DFT (LDA) run on a bilayer of WSSe (S-W-Se from the bottom) on WSSe (Se-W-S from the bottom) sliding from AbA BcB to AbA CaC stacking, under a vertical pressure of 8 GPa, sites lettered from the bottom, anions in capitals (remark: not checked against measurements) finished: monolayer 2D elastic constant C11 = 145.8 N/m, monolayer 2D elastic constant C12 = 27.4 N/m